Simulation summary

Q: What does DFT (r2SCAN) give for the (100) face of PdPb₂ (space group I4/mcm) (6.9 Å slab) (remark: doubtful)?
A: The work function Φ is 3.62 eV.

Q: What does DFT-PBEsol give for the (010) face of Ag₃Al₅ (space group Cm) (4.4 Å slab)?
A: The work function Φ is 4.39 eV.